Calculated properties

At the PET-OMat-S (machine-learned potential) level, Ba₄MgZn₃Al₂ (No. 8) shows a K_0 of 22 GPa. At the DFT (PBEsol) level, Li₆NO₅I (No. 216) shows a K_0 of 59 GPa. At the DFT (PBEsol) level, ScV₂N (No. 65) shows a K_0 of 160 GPa. At the MACE-MPA-0 (machine-learned potential) level, Mg2Sn3PbAs4 (Pm) shows a K_0 of 38 GPa. According to r2SCAN meta-GGA, BaSrPtI (No. 11) has a K_0 of 29 GPa. At the PET-MAD-S 1.6 (machine-learned potential) level, Zn₄Si₃GeN₈ (No. 1) shows a K_0 of 196 GPa. At the optPBE-vdW level, SrAu₂Zn (No. 166) shows a K_0 of 54 GPa. At the DFT (PBEsol) level, RbScO₂ (No. 129) shows a K_0 of 64 GPa. According to rVV10, Na2PtI2Br4 (P-1) has a K_0 of 18 GPa. According to PET-OMat-S (machine-learned potential), GaAlBAs₃ (No. 156) has a K_0 of 75 GPa. At the PET-MAD-S 1.6 (machine-learned potential) level, Sn5GeSi3C (Cm) shows a K_0 of 65 GPa. According to PET-MAD-S 1.6 (machine-learned potential), ScCu₃Ga₂O₆ (No. 164) has a K_0 of 160 GPa. According to PET-OMat-S (machine-learned potential), CdHgBe₂Te₄ (No. 156) has a K_0 of 41 GPa. According to MACE-MPA-0 (machine-learned potential), In6As5N (P31m) has a K_0 of 58 GPa. According to MACE-MPA-0 (machine-learned potential), BaPb2MgO (P4/mmm) has a K_0 of 45 GPa. At the r2SCAN meta-GGA level, P₄Te₃ (No. 166) (remark: doubtful: it relaxed to a cell whose proportions differ from the given one's by over 8%) shows a K_0 of 26 GPa. At the PET-OMat-S (machine-learned potential) level, LiYPdSi (F-43m) shows a K_0 of 96 GPa. According to DFT (PBEsol), W₂IrCo (No. 139) has a K_0 of 334 GPa. According to DFT (PBEsol), W2Ti2CuAl3 (P4mm) has a K_0 of 160 GPa. At the PET-MAD-S 1.6 (machine-learned potential) level, ScPt₂Cu (No. 139) shows a K_0 of 150 GPa. At the PET-OMat-S (machine-learned potential) level, CuNb₂Sb₃ (No. 115) shows a K_0 of 111 GPa. According to PET-OMat-S (machine-learned potential), BaCuAl3 (I4mm) has a K_0 of 52 GPa. At the rVV10 level, HfSnS₂Se₂ (No. 8) shows a K_0 of 31 GPa. At the PET-OMAD-S (machine-learned potential) level, Sr2Sn4Sb3As (Cm) shows a K_0 of 39 GPa. According to rVV10, AlGa₃O₄F₄ (No. 156) has a K_0 of 144 GPa. According to r2SCAN meta-GGA, Zr3PtNi2Zn3 (P-62m) has a K_0 of 149 GPa. According to DFT (PBEsol), Y₂PdNiAl₄ (No. 38) has a K_0 of 97 GPa. According to DFT (PBEsol), K2CdCl4 (C2/m) has a K_0 of 17 GPa. According to DFT (PBEsol), TiCoSb (P4/nmm) has a K_0 of 145 GPa. According to r2SCAN meta-GGA, Mo₃As₂P (No. 155) has a K_0 of 206 GPa. At the SevenNet-0 (machine-learned potential) level, KMgN₃O₆ (No. 146) shows a K_0 of 22 GPa. At the DFT (PBEsol) level, Zn₅S₂Se₂Te (No. 160) shows a K_0 of 65 GPa.